PBEsol predicts that AlGaAs2 [#8] has a mass density of 4.452 g cm⁻³, a mean distance to the closest neighbouring atom of 2.458 Å, an a of 6.947 Å, a b of 12.03 Å, a c lattice constant of 6.602 Å and a β (conventional cell) of 90.00 deg.